{"formula": "MgSb4Se7 (10-13)", "sg": "P-3m1", "xc": "r²SCAN", "surface energy [J/m²]": 0.27}
{"formula": "Ga2SbP", "sg": "I-42d", "case": "(211) surface", "xc": "r²SCAN", "surface energy [J/m²]": 0.74}
{"formula": "Zr6CuO (1-12)", "sg": "P-1", "xc": "r²SCAN", "surface energy [J/m²]": 1.61}
{"formula": "Pt2AuPb4", "sg": "R-3m", "case": "(10-17) surface", "xc": "r²SCAN", "surface energy [J/m²]": 0.64}
{"formula": "trirutile Cr2TeO6 (211)", "xc": "r²SCAN", "surface energy [J/m²]": 1.43}
{"formula": "YCu2Ge2", "sg": "I4/mmm", "case": "(103) surface", "xc": "GGA-PBEsol", "surface energy [J/m²]": 1.12}
{"formula": "Ag2CdSnTe4", "sg": "I-42m", "case": "(102) surface", "xc": "r2SCAN+rVV10", "surface energy [J/m²]": 0.41}
{"formula": "YGe3 (021)", "sg": "Cmcm", "xc": "r²SCAN", "surface energy [J/m²]": 0.86}
{"formula": "NaSbS2", "sg": "C2/m", "case": "(100) surface", "xc": "r2SCAN+rVV10", "surface energy [J/m²]": 0.29}
{"formula": "AgHg2AlTe4 (102)", "sg": "I-4", "xc": "r2SCAN+rVV10", "surface energy [J/m²]": 0.35}
{"formula": "Ta3Pt4 (112)", "sg": "I4/mmm", "xc": "r²SCAN", "surface energy [J/m²]": 2.19}
{"formula": "Pd3Ge", "sg": "I4/mcm", "case": "(100) surface", "xc": "r2SCAN+rVV10", "surface energy [J/m²]": 1.82}
{"formula": "SrMg2Au4 (321)", "sg": "I4/mmm", "xc": "r²SCAN", "surface energy [J/m²]": 0.86}
{"formula": "InNb3O9 (210)", "sg": "Pmc2_1", "xc": "r²SCAN", "surface energy [J/m²]": 0.68}
{"formula": "α-PrB3O6 (10-1)", "xc": "r2SCAN+rVV10", "surface energy [J/m²]": 0.70}
{"formula": "DyNiAl (11-20)", "sg": "P-62m", "case": "non-spin-polarized", "xc": "r²SCAN", "surface energy [J/m²]": 1.51}
{"formula": "Ti6ON (10-10)", "sg": "P-31c", "xc": "r²SCAN", "surface energy [J/m²]": 2.15}
{"formula": "Ga3O3N", "sg": "R-3m", "case": "(11-20) surface", "xc": "r2SCAN+rVV10", "surface energy [J/m²]": 2.04}
{"formula": "Ba3Cr2S6", "sg": "R-3c", "case": "(11-20) surface", "xc": "r²SCAN", "surface energy [J/m²]": 0.60}
{"formula": "TiVFe6 (101)", "sg": "P4/mmm", "xc": "r²SCAN", "surface energy [J/m²]": 2.62}
{"formula": "reidite (ZrSiO4)", "case": "(105) surface plane", "xc": "r2SCAN+rVV10", "surface energy [J/m²]": 1.77}
{"formula": "Zn3BeSe4 (110)", "sg": "I-42m", "xc": "r²SCAN", "surface energy [J/m²]": 0.45}
{"formula": "Ti3Pt", "sg": "Pm-3n", "case": "(100) surface", "xc": "r²SCAN", "surface energy [J/m²]": 2.24}
{"formula": "CaMg2Bi2 (10-11)", "sg": "P-3m1", "xc": "r²SCAN", "surface energy [J/m²]": 0.41}
{"formula": "MgPb2Bi2 (011)", "sg": "Cmc2_1", "xc": "r2SCAN+rVV10", "surface energy [J/m²]": 0.45}
{"formula": "CaSc2Te4 (10-1)", "sg": "P2/m", "xc": "r²SCAN", "remark": "may be polar", "surface energy [J/m²]": 0.46}
{"formula": "BaAgIn6 (100)", "sg": "P4/mmm", "xc": "r²SCAN", "surface energy [J/m²]": 0.60}
{"formula": "cryolite-type Na3GaF6 (11-3)", "xc": "r²SCAN", "surface energy [J/m²]": 0.57}
{"formula": "Fe5Co", "sg": "P4/mmm", "case": "(203) surface", "xc": "r²SCAN", "surface energy [J/m²]": 2.70}
{"formula": "FeCoP", "sg": "Pnma", "case": "(210) surface", "xc": "r²SCAN", "surface energy [J/m²]": 1.65}
{"formula": "n = 3 Ruddlesden-Popper Ca4Ti3O10 (001)", "xc": "r²SCAN", "surface energy [J/m²]": 0.92}
{"formula": "Nb2C (110)", "sg": "Pbcn", "xc": "r²SCAN", "surface energy [J/m²]": 3.01}